Formula & Symmetry & Functional & Remark & Formation energy per atom [eV atom⁻¹] \\
\hline
Cu2HgSe2Te2Zr & No. 42 & HSE06 & doubtful: it includes the strain energy of another functional's geometry & -0.5 \\